RPBE//rev-vdW-DF2 gives the reaction Ta(N(CH3)2)2* → Ta(CH3NCH2)(N(CH3)2)* + H* on Si-terminated TaSi2(10-12) (remark: this method puts whole depositions too far uphill) a ΔE<sub>rxn</sub> (species adsorbed separately) of 0.40 eV. optB88-vdW//rev-vdW-DF2 gives the HF(a) → F(a) + H(a) dissociation step on the Si-terminated CoSi<sub>2</sub>(111) facet (remark: not checked against measurements) a ΔE<sub>rxn</sub> (species adsorbed separately) of -1.23 eV. rev-vdW-DF2 gives the reaction Rh(cod)* → Rh(cyclo[CH2CH2CHCHCH2CHCHCH])* + H* on Rh(111) (cod: 1,5-cyclooctadiene) (remark: this method puts whole depositions too far uphill) a ΔE<sub>rxn</sub> (species adsorbed separately) of 0.12 eV. optB88-vdW//rev-vdW-DF2 predicts that the reaction Al(iPr-amd)* → Al* + iPr-amd* on Cu(111) (iPr-amd: N,N'-diisopropylacetamidinate) (remark: this method puts whole depositions too far uphill) has a ΔE<sub>rxn</sub> (species adsorbed separately) of 1.81 eV.